Compound; Symmetry; Case; Functional; Result
tetragonal La₂Y₂O; P4/mmm, No. 123; neutral Y self-interstitial (Yᵢ), simulation box of 30 atoms; r2SCAN; density of states within about 0.4 eV of the Fermi energy 0.917 states/eV per atom
cubic CaRhP; P2₁3, No. 198; C substitutional on P (C_{P}), 1 out of 8; HISS; density of states within about 0.4 eV of the Fermi energy 0.252 states/eV per atom
LaAu5Ga2Sn; P4/mmm; -; r2SCAN; density of states within about 0.4 eV of the Fermi energy 0.379 states/eV per atom
LaIr2Zn2B; #123; neutral Zn-on-B antisite, 24 atoms/cell; LDA; density of states within about 0.4 eV of the Fermi energy 0.337 states/eV per atom
tetragonal ZrMn₂B₂; I4/mmm, No. 139; neutral B self-interstitial (Bᵢ), simulation box of 25 atoms; PBEsol; "density of states within about 0.4 eV of the Fermi energy 0.790 states/eV per atom; near-EF spin polarization 23.79 %; total spin magnetic moment of the cell 6.928 μB; largest single-site spin moment (m_max) 1.012 μB"
tetragonal Sr₂Pd₄CuGe₃; P-4m2, No. 115; -; r2SCAN+SOC; density of states within about 0.4 eV of the Fermi energy 0.504 states/eV per atom
FeIr6Pt; P4/mmm; neutral Pt vacancy, 32-atom cell; TM; "density of states within about 0.4 eV of the Fermi energy 1.130 states/eV per atom; near-EF spin polarization 15.35 %; largest single-site spin moment (m_max) 2.751 μB"
hexagonal Hf₄ZnInC₂; P-6m2, No. 187; Cd substitutional on In (Cd_{In}), 1 out of 4; HSE06; density of states within about 0.4 eV of the Fermi energy 0.381 states/eV per atom
orthorhombic LuScPd₂; Immm, No. 71; -; optB88-vdW; density of states within about 0.4 eV of the Fermi energy 0.651 states/eV per atom
cubic TbCu₄In; F-43m, No. 216; -; EV93; "density of states within about 0.4 eV of the Fermi energy 0.779 states/eV per atom; near-EF spin polarization -73.73 %; largest single-site spin moment (m_max) 5.745 μB"
cubic ordered Ta₀.₂₅Nb₀.₇₅Fe₃; Im-3m, No. 229; -; PBEsol; "density of states within about 0.4 eV of the Fermi energy 1.217 states/eV per atom; near-EF spin polarization -32.48 %; largest single-site spin moment (m_max) 1.020 μB; magnetocrystalline anisotropy per atom (positive favours an easy axis over an easy plane) 0.000 meV/atom; uniaxial magnetocrystalline anisotropy constant Ku (positive for easy axis) 0.000 MJ/m³; local orbital moment on the most magnetic species 0.043 μB"
trigonal Sr₃Mg₂Au₄Ga₂; P-3m1, No. 164; neutral vacancy on the Au sublattice (V_{Au}) (4-fold site), simulation box of 33 atoms; HSE06; density of states within about 0.4 eV of the Fermi energy 0.457 states/eV per atom